Calculated properties

PBEsol gives the (11-20) surface of SrIrNiZn (R3m) (6.3 Å film) a density of states within about 0.2 eV of the Fermi level of 0.983 states/eV per atom.
GW (G0W0@r²SCAN) predicts that a neutral hydrogen interstitial in HfGeO<sub>4</sub> (I4<sub>1</sub>/amd) (36-atom cell) has a calculated widest gap near the Fermi level of 3.068 eV and a calculated gap between filled and empty levels of 2.321 eV.
r2SCAN gives a tungsten dopant on a silicon site in tantalum silicide (Ta<sub>2</sub>Si) (I4/mcm) (1 in 8) a substitution energy of 3.32 eV.
PBEsol predicts that intermetallic SrMgPd<sub>2</sub>Ga (I-4m2) has a lowest optical phonon at the zone centre (negative if imaginary) of 97.66 cm⁻¹.
r2SCAN predicts that a neutral antimony-on-indium antisite (site 2 of 3) in ordered In<sub>0.375</sub>Ga<sub>0.125</sub>Al<sub>0.5</sub>Sb (Pm) (32-atom cell, from the pure elements) (remark: doubtful) has a formation energy of 1.83 eV.
PBEsol predicts that a (0001) film of Hf2Se (about 12 Å thick, with Zr for the outermost Hf) has a mean distance to the nearest neighbour of 2.691 Å, a height between the outermost atoms of 9.712 Å and a distance from a replaced site to the nearest atom of the rest of the film of 2.683 Å.
PBEsol gives a neutral germanium-on-silicon antisite in ordered Mn<sub>5</sub>Ge<sub>1.5</sub>Si<sub>1.5</sub> (P-62m) (32-atom cell, from the pure elements) a formation energy of 0.65 eV.
r2SCAN predicts that hafnium nitride (Hf<sub>2</sub>N) (Pnnm) has a density of states within about 0.4 eV of the Fermi level of 0.418 states/eV per atom.
r2SCAN gives Au substituting for Nb (5-fold site) in γ-Nb4N3 (I4/mmm) (1 in 20) a substitution energy of 3.48 eV.
PBEsol gives gadolinium silver germanide (GdAgGe) (P-62m) a formation energy of -0.71 eV per atom.
r²SCAN+D3(BJ) gives Sc substituting for Sr in CsSrF3 (Pm-3m) (1 in 8) a substitution energy of 1.92 eV.
BEEF-vdW gives InGa3N2Sb2 (R3m) (remark: doubtful: it includes the strain energy of another functional's geometry) a formation energy of 0.23 eV per atom.
r²SCAN+SOC predicts that intermetallic Ag<sub>2</sub>CuIn<sub>4</sub> (C2/m) has a density of states within about 0.2 eV of the Fermi level of 0.361 states/eV per atom.
HSE06 gives a (0001)-oriented surface of intermetallic Ag<sub>8</sub>Cu (P-31m) (6.9 Å film) a calculated band gap of 0.00 eV.
r²SCAN+rVV10 gives CoCu2Al3 (P3m1) a density of states within about 0.2 eV of the Fermi level of 0.416 states/eV per atom, a spin polarisation near the Fermi level of -20.75 % and a largest spin moment on one atom of 1.057 μB.
LDA gives ordered YOBr<sub>0.5</sub>I<sub>0.5</sub> (P4mm) a calculated widest gap near the Fermi level of 3.280 eV and a calculated gap between filled and empty levels of 3.280 eV.
r²SCAN+D3(BJ) predicts that a sheet of HfSn3S5Se3 (Pm) (1 layer) has an electron effective mass of 0.32 electron masses.
HSE06 gives a (010)-oriented surface of ordered In<sub>0.2</sub>Al<sub>0.8</sub>P<sub>0.2</sub>As<sub>0.8</sub> (Cm) (4.0 Å film) a calculated smallest direct gap of 2.792 eV.
BLYP+D3(BJ) predicts that PbGeO<sub>4</sub> (Pnc2) (remark: doubtful: it relaxed to a cell whose proportions differ from the given one's by over 8%) has a formation energy of -1.29 eV per atom.
PBEsol gives a neutral selenium-on-silicon antisite in KLaSiSe<sub>4</sub> (P2<sub>1</sub>) (28-atom cell) a calculated widest gap near the Fermi level of 1.223 eV and a calculated gap between filled and empty levels of 1.223 eV.
r2SCAN predicts that a titanium dopant on a tantalum site in intermetallic TaMnPd<sub>6</sub> (P4/mmm) (1 in 4) has a density of states within about 0.4 eV of the Fermi level of 0.509 states/eV per atom, a spin polarisation near the Fermi level of 7.15 %, a net spin moment of the cell of 18.22 μB and a largest spin moment on one atom of 4.343 μB.
HSE06 predicts that a (10-10) slab of intermetallic MgYAl (about 9 Å thick, with Lu for the outermost Y) has a calculated band gap of 0.00 eV.
HSE06 gives Ni substituting for B in wurtzite BP (P63mc) (1 in 36) (remark: doubtful) a calculated widest gap near the Fermi level of 0.507 eV, a net spin moment of the cell of 0.500 μB and a largest spin moment on one atom of 0.168 μB. In experiments on undoped BP (adamantine, F-43m), the band gap is 2.0 eV (300 K).
PBEsol predicts that a neutral yttrium vacancy (14-fold site) in ordered Y<sub>2</sub>AgIn<sub>0.5</sub>Ga<sub>0.5</sub> (R-3m) (32-atom cell, from the pure elements) has a formation energy of 2.02 eV.
PBEsol predicts that magnesium nickel telluride (Mg<sub>2</sub>NiTe<sub>3</sub>) (P6<sub>3</sub>22) (remark: not the ground state; doubtful) has a calculated band gap of 0.00 eV.
HSE06 predicts that the (110) surface of Cr4Al (I4/m) (9.0 Å film) has a work function of 3.92 eV.
rVV10 predicts that V<sub>4</sub>O<sub>9</sub>N (P1) (close pair) has a calculated widest gap near the Fermi level of 0.819 eV and a calculated gap between filled and empty levels of 0.819 eV.
r²SCAN+SOC predicts that a magnesium dopant on a strontium site in intermetallic BaSr<sub>2</sub>Ca<sub>3</sub> (P4/mmm) (1 in 8) has a density of states within about 0.4 eV of the Fermi level of 1.354 states/eV per atom.
r2SCAN predicts that a zirconium dopant on a tantalum site in tantalum oxide (Ta<sub>2</sub>O<sub>5</sub>) (Pmmn) (25% Zr) has a lattice constant a of 3.874 Å, a lattice constant b of 13.26 Å, a lattice constant c of 3.890 Å, a mean distance from the doped site to its 6 nearest neighbours of 2.091 Å and a change in volume per atom of 3.369 %.
PBEsol gives a neutral N interstitial in CaAuCu4 (F-43m) (24-atom cell) a density of states within about 0.4 eV of the Fermi level of 0.358 states/eV per atom.
r²SCAN+rVV10 gives an arsenic dopant on a sulfur site (site 2 of 3) in P<sub>2</sub>S<sub>5</sub> (C2/c) (1 in 40) a net spin moment of the cell of 1 μB and a largest spin moment on one atom of 0.273 μB.
r²SCAN+rVV10 predicts that intermetallic Pt<sub>5</sub>In<sub>3</sub> (Pbam) (remark: doubtful: it includes the strain energy of another functional's geometry) has a formation energy of -0.50 eV per atom.